Simulation summary

r²SCAN gives the (11-20) surface of LaCrAs2 in R-3m (4.0 Å film) a net moment of 0.75 μB/atom.